DFT results

| compound | symmetry | case | functional | remark | result | measured |
|---|---|---|---|---|---|---|
| SnPO3 | P2_1/c | - | DFT-PBE | - | electron band mass 1.23 m0 | - |
| Mg3Au3GaSb | R3m | - | MACE-MPA-0 (machine-learned potential) | - | softest optical mode frequency at q = 0 (negative if unstable) 14.90 cm⁻¹ | - |
| Hf2ZrNbN4 | Cmmm | - | DFT-PBE | - | D(E) averaged from about 0.2 eV below to about 0.2 eV above E_F 0.364 states/eV per atom | - |
| OsAgS3 | R3c | -2% biaxial strain in the (0001) plane | revPBE | - | D(E) averaged from about 0.2 eV below to about 0.2 eV above E_F 0.662 states/eV per atom | - |
| YOI | P4/nmm | - | PBE+D3(BJ) | - | theoretical bandgap energy 3.41 eV | - |
| HgZn7S6Se2 | Cm | - | DFT (LDA) | - | electron band mass 0.13 m0 | - |
| LaY | P6_3/mmc | at 4 GPa | PET-MAD-S 1.6 (machine-learned potential) | - | mean atomic volume 31.7 Å³/atom | - |
| LaLuO3 | R-3c | at 16 GPa | mBJ | doubtful | electron band mass 2.46 m0 | - |
| rhombohedral BiFeO3 | R3c | -1.5% biaxial strain in the (0001) plane | DFT-PBE | - | unit-cell parameter a 5.534 Å; lattice constant c 14.18 Å; crystallographic density D_x 8.287 g/cc; average nearest-neighbor distance ⟨d_NN⟩ 2.019 Å; shortest Fe–X distance (X in the first shell) 1.945 Å; maximum distance from Fe to its first-shell neighbors 2.147 Å | unstrained BiFeO3 (R3c): density = 8.4 g/cm³; unstrained BiFeO3 (rhombohedral perovskite, R3c): a = 5.574, c = 13.858 Å (powder, calcined at 860 C, multiphase sample, XRD Rietveld) |
| ZnTe | - | - | PET-OMAD-S (machine-learned potential) | - | polycrystalline longitudinal sound velocity 3.743 km/s; transverse sound velocity v_t of the polycrystalline aggregate 2.020 km/s; Debye temperature from elastic wave velocities 221.0 K | longitudinal speed of sound = 3.8 km/s (298 K), Debye temperature = 223 K |
| LaCu2Si2 | I4/mmm | - | DFT-PBE | - | D(E) averaged from about 0.2 eV below to about 0.2 eV above E_F 0.287 states/eV per atom; ħω_p (directional average) 4.814 eV; intraband plasma energy for polarisation parallel to the basal plane 4.797 eV; Drude plasma energy ħω_p along the c axis 4.848 eV; (ρλ)_avg over directions 15.82 10⁻¹⁶ Ω m²; ab-plane ρ × λ 16.69 10⁻¹⁶ Ω m² | - |
| 4H-SiC | P6_3mc | +0.8% uniaxial strain along [1-100] | DFT-PBEsol | - | orientationally averaged effective hole mass (harmonic average) 0.764 m0; energy relative to the unstrained structure 0.816 meV atom⁻¹; longitudinal stress in uniaxial tension (+) or compression (−) 3.688 GPa | unstrained SiC (4H, P63mc): hole mass = 1 m_e (300 K) |
| NaLiTa2O4 | P-3m1 | +1.6% biaxial strain in the (0001) plane | GW (G0W0@PBE) | - | theoretical E_g (direct) 1.962 eV | - |
| V4GeSi7 | C2 | - | DFT (LDA) | - | D(E) averaged from about 0.4 eV below to about 0.4 eV above E_F 0.507 states/eV per atom | - |
| B8N7P | Cm | +0.8% uniaxial strain along [100] | DFT-PBE | - | maximum distance from B to its first-shell neighbors 1.842 Å; average transverse strain -0.083 % | - |
| Tl2SbBr | P-6m2 | - | DFT (LDA) | - | D(E) averaged from about 0.2 eV below to about 0.2 eV above E_F 0.323 states/eV per atom | - |